First-principles data

According to DFT-PBEsol, a (100) film of Zr3Ta2C5 (about 14 Å thick ({211} on the underlying cubic axes), with Mo for the outermost Ta) has an avg. NN distance r_NN of 2.163 angstrom, a separation of the outermost nuclei along the surface normal of 12.77 angstrom and a substituent–host nearest-neighbor distance in the film of 1.962 angstrom.

At the DFT-r2SCAN level, the (1 1 0) face of Ag₃Cu₇ intermetallic (P4/mmm, #123) (8.0 Å slab) shows an avg. NN distance r_NN of 2.503 angstrom, a geometric slab thickness excluding atomic radii of 6.182 angstrom and a separation of the closest pair of atoms of 2.393 angstrom.